## Ag<sub>4</sub>Al<sub>7</sub> intermetallic (space group C2/m), (001) face, 13.1 Å thick layer
HSE06 hybrid DFT results
remark: doubtful: it includes the strain energy of another functional's geometry
γ<sub>surf</sub>: 1.04 J/m²

## Sc<sub>5</sub>In<sub>4</sub>Ga intermetallic (space group P4/mmm), (101) face, 9.4 Å thick layer
DFT-LDA results
remark: doubtful: it includes the strain energy of another functional's geometry
γ<sub>surf</sub>: 1.60 J/m²

## potassium magnesium hydride K<sub>2</sub>MgH<sub>4</sub> (space group I4/mmm), (001) face, 20.1 Å thick layer
GGA-PBEsol results
remark: doubtful: the cell may not be fully relaxed
γ<sub>surf</sub>: 0.14 J/m²

## manganese boride Mn<sub>3</sub>B<sub>4</sub> (space group Immm), (100) face, 5.8 Å thick layer
r2SCAN meta-GGA results
remark: doubtful
γ<sub>surf</sub>: 2.93 J/m²

## Sc<sub>3</sub>Ru<sub>2</sub>Co intermetallic (space group P4/mmm), (101) face, 11.9 Å thick layer
MACE-MPA-0 (machine-learned potential) results
γ<sub>surf</sub>: 2.01 J/m²

## In<sub>5</sub>Cl<sub>3</sub>I<sub>2</sub> (space group C2/m), (100) face, 19.0 Å thick layer
GGA-PBEsol results
γ<sub>surf</sub>: 0.03 J/m²

## cesium thallium antimonide Cs<sub>2</sub>TlSb (space group Imm2), (100) face, 11.5 Å thick layer
GGA-PBEsol results
γ<sub>surf</sub>: 0.29 J/m²

## In4Sn5 (space group C2/m), (010) surface, 7.2 Å film
HSEsol results
remark: doubtful: it includes the strain energy of another functional's geometry
γ<sub>surf</sub>: 0.44 J/m²